Simulation summary

- FeCo2Pt6Ni3 (C2/m): DFT (PBEsol) cell volume per atom 13.0 A^3/atom